Crystal & Space group & Case & Method & Remark & Ionization potential (IP) [eV] \\
\hline
AsSeCl & P2$_{1}$/m & ultrathin sheet, 1-layer & MS2 & - & 6.12 \\
SbSeCl & P3m1 & sheet, 2 layers & TASK & doubtful & 5.04 \\
ordered CdSe$_{0.75}$Te$_{0.25}$ & R3m & (11-20) slab, 6.6 Å thick film & HISS & - & 6.30 \\
MgTiO3 & P-1 & (100) surface, 10.0 Å film & DFT (PBEsol) & - & 5.62 \\
ReTl$_{2}$Cl$_{6}$ & Fm-3m & (111) slab, 11.2 Å thick film & DFT (r2SCAN) & not the ground state & 6.16 \\
RaZnPF & P4/nmm & (100) surface, 8.3 Å film & DFT (r2SCAN) & - & 3.68 \\
Zn$_{2}$Cd$_{3}$S$_{2}$Te$_{3}$ & Imm2 & (100) slab, 8.6 Å thick film & r2SCAN+rVV10 & - & 5.38 \\
MoW$_{4}$S$_{6}$Te$_{4}$ & - & P-for-S substitution (PS) (site 2 of 6) in a sheet, 1/18 substitution & hybrid DFT (HSE06) & doubtful & 5.18 \\
Al$_{4}$ZnAs$_{4}$Se & R3m & (11-20) slab, 8.0 Å thick film & rSCAN & - & 5.72 \\
ThOPo & P4/nmm & ultrathin sheet, 1-layer & DFT (LDA) & - & 5.30 \\
vacancy-ordered double perovskite ZrCs$_{2}$Cl$_{6}$ & - & (111) slab, 12.0 Å thick film & DFT (LDA) & - & 6.87 \\
LiO$_{2}$Cl & P4$_{2}$/ncm & ultrathin sheet, 1-layer & DFT (r2SCAN) & - & 5.35 \\
LaFI$_{2}$ & P6$_{3}$/mmc & ultrathin sheet, layer count 2 & rVV10 & - & 6.50 \\
SnKBr$_{3}$ & Cmcm & (100) slab, 4.3 Å thick film & DFT (PBEsol) & - & 5.12 \\
Sn$_{2}$Pb$_{3}$SeTe$_{4}$ & I4/mmm & (110) slab, 9.5 Å thick film & DFT (PBEsol) & - & 4.24 \\
FeP4 & C2221 & (110) surface, 8.9 Å film & hybrid DFT (HSE06) & - & 6.01 \\
K3Na3Bi2 & P3m1 & (11-20) surface, 14.1 Å film & DFT (LDA) & - & 2.90 \\
AlGa$_{3}$PSb$_{3}$ & - & film, in (11-20) orientation,, ≈8-Å-thick layer, indices in the ordered crystal's lattice basis & DFT (PBEsol) & - & 4.91 \\
CoTeBr & C2/m & ultrathin sheet, layer count 3 & optPBE-vdW & - & 5.21 \\
wurtzite CuH & - & (11-20) slab, 8.5 Å thick film & rSCAN & - & 4.69 \\
SnMgSr & Pnma & (010) slab, 9.7 Å thick film & HSEsol & - & 3.25 \\
CaBi2O4 & C2/m & (001) surface, 12.2 Å film & DFT (r2SCAN) & - & 5.80 \\
K$_{3}$BAs$_{2}$ & C2/c & (110) slab, 19.0 Å thick film & r2SCAN+D3(BJ)-ATM+SOC & - & 2.97 \\
TiCl$_{2}$ & Fmm2 & ultrathin sheet, layer count 2 & HSE06+D3 & - & 4.45 \\
Li$_{2}$RbF$_{3}$ & Immm & (100) slab, 7.7 Å thick film & DFT (r2SCAN) & - & 7.20 \\
MoSc$_{2}$O$_{6}$ & P4$_{2}$/mnm & (001) slab, 18.5 Å thick film & DFT (r2SCAN) & - & 4.60 \\
PtCa$_{2}$O$_{4}$ & Pbam & (100) slab, 5.7 Å thick film & hybrid DFT (HSE06) & - & 4.88 \\
In3Al2P3Sb2 & R3m & (11-20) surface, 6.3 Å film & DFT (r2SCAN) & - & 5.26 \\
RbAlSbH & R3m & (11-20) surface, 8.7 Å film & hybrid DFT (HSE06) & - & 4.04 \\
Ge6SnSe8 & R-3 & sheet, 2 layers & SOGGA & - & 5.28 \\
AgLuCs$_{2}$F$_{6}$ & Fm-3m & (110) slab, 9.7 Å thick film & WC & - & 5.81 \\
InP & - & film, in (110) orientation,, with a thickness of about 10 Å & DFT (LDA) & - & 5.35 \\